DFT results

When a freestanding ZrO$_{2}$ membrane with (111) faces and 6 cation layers, derived from the monoclinic P21/c polymorph (without passivation, 1 Ge_Zr per 49 Å² cell, dopants in the first subsurface cation plane) is calculated with r2SCAN+rVV10 (remark: this method missed its lab check), the E(Ge at site) − E(Ge at mid-film), negative if favorable is -0.377 eV per Ge.